crystal; space group; functional; result
Ra2Sc2O5; Pbam; DFT-r2SCAN; "radium electric field gradient (Vzz) -19.3 ×10²¹ V/m²; asymmetry parameter of the electric field gradient at Ra 0.85; scandium electric field gradient (Vzz) 4.59 ×10²¹ V/m²; asymmetry parameter of the electric field gradient at Sc 0.14; magnitude of CQ(Sc) 24.4 MHz; highest NQR transition frequency for Sc 5.22 MHz"
KTlPuCl6; P-31c; DFT-HSE06; calculated bandgap energy 2.08 eV
Zr4FeGa; P4/mcc; DFT-r2SCAN; "(ρλ)_max (worst transport axis) 24.9 ×10⁻¹⁶ Ω m²; charge-current spin polarization Pj 3 %"
Sc2NbGa3; Cmmm; DFT-r2SCAN; (ρλ)_max (worst transport axis) 24.5 ×10⁻¹⁶ Ω m²
Co4GeN; C2/c; DFT-r2SCAN; "mean atoms-in-molecules (AIM) basin volume for Co 10.5 Å3; mean atoms-in-molecules (AIM) basin volume for Ge 13.6 Å3; mean atoms-in-molecules (AIM) basin volume for N 7.7 Å3"
K2ScCrS4; P2/m; DFT-r2SCAN; highest spin moment in any atom-centred sphere 2.85 μB
Ba14SrMg; Amm2; DFT-r2SCAN; atomic volume 62.4 Å³ per atom
RbLiO; Pnma; DFT-r2SCAN; electron effective mass m* 0.43 mₑ